Calculated properties

Calculations on the transition state of the gas-phase oxidative addition Ru(tmm)(CO)2 + H2S → RuH(tmm)(SH)(CO)2 (triplet path; tmm: trimethylenemethane) with ωB97X-D3(BJ) yield a magnitude of the imaginary frequency of 617 cm-1, a total Hirshfeld charge on the first reactant's atoms of 0.02 e and a net spin population on the first reactant's atoms of 1.57.
With optB88-vdW//rev-vdW-DF2, we obtain for CH3CHCHN(CH3)CH3 adsorbed on Al/Cu-terminated θ-CuAl2(101) (remark: the same calculation in rev-vdW-DF2 missed its lab check) an adsorption energy (negative if bound) of -1.03 eV and a formation energy (against CH4(g), NH3(g) and H2(g)) of 3.93 eV.
Calculations on Mg on C's site next to N on C's site in C [Fd-3m] (in its lowest form at each charge) with hybrid DFT (HSE06) yield a lowest principal value of the elastic dipole (positive if it expands the crystal) (charge +1, Fermi level at the valence band top) of 25.6 eV, a middle principal value of the elastic dipole (positive if it expands the crystal) (charge +1, Fermi level at the valence band top) of 25.6 eV and a highest principal value of the elastic dipole (positive if it expands the crystal) (charge +1, Fermi level at the valence band top) of 34.9 eV.
Calculations on a substitutional vanadium impurity at the In site in bixbyite In2O3 (charge +1, spin 1/2, on the In site with 6 O at a mean 2.19 Å, about C2 symmetry, nucleus: In with 6 O at 2.11 to 2.38 Å, 3.39 Å from the atom with the most spin, mean of 2 alike) with DD-PBE0 on HSE06 geometries (remark: the isotropic part lacks core polarization) yield an isotropic ¹¹⁵In hyperfine coupling a of 23.6 MHz and an axial ¹¹⁵In hyperfine coupling b (A∥ = a + 2b) of 0.54 MHz.
Calculations on the band of the antisymmetric C-H stretch of CH3 bonded to Si (6 modes per cell) at the reacting site before the step O-SiMe3* + ZnEt2 → O-ZnEt* + SiMe3Et (earlier: SiMe3(NMe2) binds at O-H and loses NMe2 as HNMe2) on hydroxylated α-Al2O3(0001) (15.3 bridging OH/nm²) (1.4 nm² cell) with r2SCAN+rVV10 yield a mean length of the stretching bonds of 1.095 Å and a Cartesian force constant between the bond's two atoms (along the bond) of 29.8 eV/Å².
With harmonic transition-state theory on optB88-vdW//rev-vdW-DF2, we obtain for decomposition of adsorbed Mo(PF3)6 to adsorbed Mo(PF3)5 and adsorbed PF3 on Mo(110) with 3.4 preadsorbed I atoms per nm² (1.75 nm² cell) (remark: the same calculation in rev-vdW-DF2 missed its lab check on clean surfaces' barriers; a ligand is bound by another atom than usual; the barrier may be too high, as the path starts above the reactants' lowest state; only an estimate, as no saddle converged) a log10 of the forward rate constant in s⁻¹ (200 °C) of -5.2, a log10 of the forward rate constant in s⁻¹ (300 °C) of -1.8 and a log10 of the forward rate constant in s⁻¹ (400 °C) of 0.6.
With rev-vdW-DF2, we obtain for the reaction Mo(N(CH3)2)4* → Mo(CH3NCH2)(N(CH3)2)3* + H* on Si-terminated tetragonal MoSi2(112) precovered with 6.1 Cl per nm² (1.65 nm² cell) (remark: this method missed its lab check on clean surfaces' barriers; the surface itself rearranges; includes a transfer of charge that depends on the cell, and is probably overstated; the layer rearranges into a higher form than its reference, and a lower one may exist; the search may have missed a lower arrangement of the layer; may include a further rebuilding of the surface) an activation barrier from the adsorbed reactant of 1.18 eV.
With LC-ωPBE-D3(BJ)/SMD//B3LYP-D4, we obtain for OH⁻ attack on SiH2(OH)-H in water leading to Si–H cleavage (3 further explicit waters, etchant at 1 mol/L, associative path) (remark: this method missed its lab check) a Gibbs energy of the product complex relative to the separated reactants (25 °C) of -83.0 kJ/mol.
Calculations on the pre-reactive complex for gas-phase ligand exchange between ZrH2F2 and AlH3 to form ZrH3F and AlH2F (singlet) with ωB97X-D3(BJ) yield an entropy at 298 K and 1 bar relative to the separated reactants of -144.7 J/(mol K), a Zr-Al distance (additional bond between the two reactants) of 2.66 Å, a Zr-Al Mayer bond order (additional bond between the two reactants) of 0.52, a Zr-H distance (additional bond between the two reactants) of 2.18 Å, a Zr-H Mayer bond order (additional bond between the two reactants) of 0.27 and a H-Al distance (additional bond between the two reactants) of 1.65 Å.
With HSE06 at r2SCAN's lattice, we obtain for N on As's site next to Si on As's site in zinc-blende GaAs [F-43m] (charge -1, Cs symmetry, local vibrational mode: the 3rd highest of 6) a harmonic wavenumber (64-site cell, one k-point) of 436 cm-1.
Calculations on C_O close to the interface of the a-SiO2/a-InGaZnO4 heterostructure, model no. 2 (3.4 Å into the amorphous InGaZnO4 from interface 2) with HISS (remark: one site in one model; one charge is only metastable; the glass itself may hold the carrier; includes a wider rearrangement of the stack; its depth differs with its charge; the same calculation in HSE06 missed its lab check) yield a transition level above valence band of amorphous InGaZnO4 (+4/+3) of 4.46 eV.
With RPBE on r2SCAN geometries, we obtain for solute Al atoms in TiSi [Pnma, orthorhombic] (rich limits set by the pure elements or spontaneous vacancies, ignoring other compounds) (remark: the same calculation in r2SCAN missed its lab check) an equilibrium activation energy of diffusion by Si vacancies, from its most stable site (Ti-rich) of 3.87 eV and an equilibrium activation energy of diffusion by Si vacancies, from its most stable site (Si-rich) of 5.35 eV.
Calculations on a substitutional Ti impurity at the Si site neighboring a Si-on-N antisite defect (Ti_Si–Si_N) in beta-Si3N4 [P6_3/m, hexagonal] (in its lowest form at each charge) with hybrid DFT (HSE06) (remark: the supercell may bias an open shell's anisotropy; not checked against measurements) yield a slope of the formation energy with tensile biaxial strain in the (001) plane (charge 0) of -322 meV/%, a slope of the formation energy with tensile strain under uniaxial stress along [100] (charge 0, minimum over orientations) of -120 meV/% and a slope of the formation energy with tensile strain under uniaxial stress along [100] (charge 0, maximum over orientations) of -79 meV/%.
Calculations on the reaction O-AlEt(OH)* + H2O → O-Al(OH)2* + C2H6 (co-reactant's ligand exchange; following O-H* + AlEt3 → O-AlEt2* + C2H6 and then O-AlEt2* + H2O → O-AlEt(OH)* + C2H6; the grafted Al is bonded to one O and one OH of the surface) on α-cristobalite SiO2(101) with 4.9 single silanols per nm² (1.63 nm² cell) with transition-state theory on rev-vdW-DF2//r2SCAN+rVV10 (remark: r2SCAN+rVV10 missed its lab check on barriers) yield a log10 of the rate constant of crossing the barrier in s⁻¹ (from the adsorbed state, 400 °C) of 3.9.
Calculations on a substitutional Ta impurity at the Hf site neighboring a substitutional Sr impurity at the Hf site (Ta_Hf–Sr_Hf) in ZrHfO4 [Pc, monoclinic] (polar orthorhombic phase, Hf and Zr in alternate (001) planes, charge -2, spin 1/2, about C1 symmetry, nucleus: Zr with 7 O at 2.07 to 2.23 Å, 3.44 Å from the atom with the most spin) with hybrid DFT (HSE06) (remark: hardly checked against measurements for such a metal; the isotropic part is numerically unsure by about 3 MHz; the isotropic part lacks core polarization) yield an isotropic ⁹¹Zr hyperfine coupling a of -10.8 MHz.
Calculations on the reaction N-Ta(NMe2)4* + N → N-Ta(NMe2)3(NMeCH2)* + NH (hydrogen abstraction by a radical; following N-H* + Ta(NMe2)5 → N-Ta(NMe2)4* + HNMe2; the grafted Ta is bonded to one N of the surface) on θ-TaN(0001) terminated by a full layer of NH at the sites of the next N layer (0.89 nm² cell) with transition-state theory on r2SCAN+rVV10 (remark: not checked against measurements) yield a log10 of the rate constant of crossing the barrier in s⁻¹ (from the adsorbed state, 100 °C) of 7.1, a log10 of the rate constant of crossing the barrier in s⁻¹ (from the adsorbed state, 200 °C) of 8.3, a log10 of the rate constant of crossing the barrier in s⁻¹ (from the adsorbed state, 300 °C) of 9.1 and a log10 of the rate constant of crossing the barrier in s⁻¹ (from the adsorbed state, 400 °C) of 9.7.